Calculated properties

Calculations on a neutral vacant Ge site (5-fold site) in LaRhGe3 (Fmm2) (under +1.2% of biaxial strain in the (110) plane (on the ordered crystal's own axes), 25-atom cell) with PBEsol yield a mean outward displacement of first-shell atoms from the defect site of 0.032 angstrom and a largest atomic shift in the host crystal of 0.102 angstrom.
With r2SCAN, we obtain for a neutral P-on-W antisite in WP (P-6m2) (36-atom cell) a mean outward displacement of first-shell atoms from the defect site of 0.003 angstrom and a largest atomic shift in the host crystal of 0.068 angstrom.
Calculations on a neutral Ge vacancy (site 2 of 9) in Ge3Si (P3m1) (48-atom cell) with PBEsol (remark: doubtful: the k-mesh, or the interpolation on it, may be too coarse) yield a mean outward displacement of first-shell atoms from the defect site of -0.347 angstrom and a largest atomic shift in the host crystal of 0.395 angstrom.
With PBE+D3(BJ), we obtain for a neutral Se-on-Bi antisite (next to 3 S and 3 Se) in Bi2Sb2S3Se3 (Cm) (30-atom cell) a mean outward displacement of first-shell atoms from the defect site of -0.089 angstrom and a largest atomic shift in the host crystal of 0.307 angstrom.
With r2SCAN, we obtain for a neutral vacant Au site in PtAu (R-3m) (32-atom cell) a mean outward displacement of first-shell atoms from the defect site of -0.060 angstrom and a largest atomic shift in the host crystal of 0.087 angstrom.
Calculations on a neutral N vacancy (next to 3 In, 1 Sc and 2 Y) in YSc2In2N5 (C2/m) (30-atom cell) with PBEsol yield a mean outward displacement of first-shell atoms from the defect site of 0.018 angstrom and a largest atomic shift in the host crystal of 0.138 angstrom.
With r2SCAN+D3(BJ), we obtain for a neutral vacant Sb site in tellurantimony (Sb2Te3) (35-atom cell) a mean outward displacement of first-shell atoms from the defect site of -0.040 angstrom and a largest atomic shift in the host crystal of 0.172 angstrom.
Calculations on a neutral S vacancy (next to 3 Cd and 1 Zn) in CdHgZn2S4 (Cm) (under +1% of biaxial strain in the (10-10) plane, 32-atom cell) with PBEsol yield a mean outward displacement of first-shell atoms from the defect site of -0.234 angstrom and a largest atomic shift in the host crystal of 0.488 angstrom.
Calculations on a neutral vacant Se site (site 2 of 2) in Zn3S2Se (P3m1) (36-atom cell) with r2SCAN yield a mean outward displacement of first-shell atoms from the defect site of -0.408 angstrom and a largest atomic shift in the host crystal of 0.456 angstrom.
Calculations on a neutral Ta-on-Mo antisite in TaMoS2Se2 (R3m) (24-atom cell) with r2SCAN+D3(BJ) yield a mean outward displacement of first-shell atoms from the defect site of 0.021 angstrom and a largest atomic shift in the host crystal of 0.029 angstrom.
With PBE, we obtain for a neutral Ni-on-Mn antisite in L21 MnNi2In (32-atom cell) a mean outward displacement of first-shell atoms from the defect site of -0.011 angstrom and a largest atomic shift in the host crystal of 0.023 angstrom.
Calculations on a neutral vacant Nb site in TiNbO4 (I-4m2) (30-atom cell) with PBE yield a mean outward displacement of first-shell atoms from the defect site of 0.193 angstrom and a largest atomic shift in the host crystal of 0.350 angstrom.
With PBE, we obtain for a neutral vacant Sr site in SrAg2 (Imma) (24-atom cell) a mean outward displacement of first-shell atoms from the defect site of -0.023 angstrom and a largest atomic shift in the host crystal of 0.120 angstrom.
Calculations on a neutral In-on-P antisite in InAlPAs (R3m) (28-atom cell) with PBEsol yield a mean outward displacement of first-shell atoms from the defect site of 0.180 angstrom and a largest atomic shift in the host crystal of 0.327 angstrom.
Calculations on a neutral vacant Se site (site 2 of 3) in WMoSe3Te (P3m1) (24-atom cell) with PBE+D3(BJ) yield a mean outward displacement of first-shell atoms from the defect site of -0.077 angstrom and a largest atomic shift in the host crystal of 0.095 angstrom.
Calculations on a neutral vacant Cu site in delafossite LaCuO2 (R-3m) (32-atom cell) with PBEsol yield a mean outward displacement of first-shell atoms from the defect site of 0.194 angstrom and a largest atomic shift in the host crystal of 0.194 angstrom.